Task: estimate the r²SCAN result for a dilute Dy solute in Zr6N5 [C2/m].
Answer: enthalpy of solution of Dy -0.19 eV, Dy solution enthalpy at saturation 0.24 eV and misfit volume of Dy 4.0 Å³